Calculated properties

[DD-r²SCANH] orthorhombic AuS2Cl (space group C2221, No. 20), +1% uniaxial strain parallel to [100]: theoretical bandgap = 1.87 eV
[DFT-LDA] cubic MnIrCoSn (space group F-43m, No. 216): net magnetization = 1.25 Bohr magnetons per atom
[AM05] AlPO2Se2 (space group P1): V/N = 21.6 Å3/atom
[GGA-PBEsol] trigonal NbMoSi2C4 (space group P3m1, No. 156): V/N = 11.8 Å3/atom
[EAM (force field)] tetragonal WAu4 (space group I4/m, No. 87), -2% uniaxial strain parallel to [100]: energy difference ΔE with respect to the unstrained lattice = 0.991 meV atom⁻¹, uniaxial stress σ (positive in tension) = -0.870 GPa
[GGA-PBEsol] monoclinic CaBiS2Br (space group C2/m, No. 12): heat of formation = -1.29 eV/atom
[GFN1-xTB (tight binding)] Pt3ZrTeSe7 (space group P3m1), at 1.5 GPa (remark: doubtful: it relaxed to a cell whose proportions differ from the given one's by over 8%): V/N = 19.8 Å3/atom
[vdW-DF-C09] tetragonal AgAsF4 (space group P4/mmm, No. 123): conduction-band effective mass = 0.47 m_e
[vdW-DF2] orthorhombic CsNpAgS3 (space group Cmcm, No. 63): theoretical bandgap = 0.00 eV
[TM] tetragonal AgMg5 (space group I4/mcm, No. 140): N(E) within ~0.4 eV of EF = 0.388 states/eV per atom
[PBE0@PBE] trigonal MgZn5Se6 (space group P3m1, No. 156), fixed MgZn5S6 cell: theoretical bandgap = 3.94 eV
[rVV10] C4H8N2O4 (space group C2/m) (remark: doubtful): hole effective mass mh* harmonically averaged over directions = 5.260 m_e
[GGA-PBEsol] tetragonal FeRu6Sb (space group P4/mmm, No. 123): V/N = 13.7 Å3/atom
[HSE] monoclinic ScAg3As2O8 (space group C2/m, No. 12), (100) plane strained biaxially by +2.4%: longest Sc–X distance (X = first-shell neighbor) = 2.158 Å, relative change in the (100) interplanar spacing = -2.060 %
[GGA-PBEsol] NaBa4Ta3O12 (space group Im-3m), +3% shear strain between [110] and [001] (remark: doubtful: the result may have an error that comes from the set-up or the analysis): hole effective mass mh* harmonically averaged over directions = 1.063 m_e
[HSE06+D3(BJ)] hexagonal VS2 (space group P-6m2, No. 187), fixed MoS2 cell: largest local magnetic moment (spin contribution) = 1.145 Bohr magnetons
[PET-OMAD-S (machine-learned potential)] tetragonal In2GaBSb4 (space group I-42m, No. 121): lowest zone-center optical phonon frequency (negative if imaginary) = 52.10 cm^-1
[BEEF-vdW] TaNbRu3 (space group Cmmm) (remark: doubtful: it includes the strain energy of another functional's geometry): heat of formation = -0.20 eV/atom
[r²SCAN] monoclinic CrRu2 (space group C2/m, No. 12): N(E) within ~0.2 eV of EF = 0.975 states/eV per atom
[PBEsol+DMFT] rhombohedral Mg2ScNi9 (space group R-3m, No. 166), (0001) plane strained biaxially by +1%: largest persistent d-electron local moment in the paramagnet = 0.169 Bohr magnetons, largest instantaneous d-shell magnetic moment = 1.000 Bohr magnetons, quasiparticle mass renormalization = 1.756
[DFT-LDA] orthorhombic C8H10 (space group Pbca, No. 61): lowest zone-center optical phonon frequency (negative if imaginary) = 15.85 cm^-1
[vdW-DF-C09] rhombohedral HfTiSnS6 (space group R-3, No. 148), +2.25% uniaxial strain parallel to [11-20] (remark: doubtful: the gap is so narrow that the bands may be crossed or inverted): theoretical minimum direct band gap = 0.609 eV
[PET-OMat-S (machine-learned potential)] Sc5FeAg4 (space group P4/mmm): stiffness matrix element C44 = 42.99 GPa, ν_VRH = 0.327, longitudinal acoustic velocity (polycrystalline average) = 4.556 km s⁻¹, speed of sound (shear waves, polycrystal) = 2.309 km s⁻¹, Debye temperature derived from elastic moduli = 287.7 K
[r²SCAN] tetragonal BaIn2Te4 (space group I422, No. 97): theoretical minimum direct band gap = 1.487 eV